When AgSbCl4 (P3m1) is calculated with LDA, the computed direct band gap is 1.183 eV.
When ordered Cd0.8Hg0.2Te (Imm2) is calculated with LDA, the electron effective mass is 0.04 m_e.